First-principles data

Within PET-MAD-S 1.6 (machine-learned potential), HfZrTi2O8 (hafnium zirconium titanium oxide) (P2) is found to have an excess enthalpy over a mechanical mixture of P2/c ZrTiO4 and P2/c HfTiO4 of 0.423 meV/atom.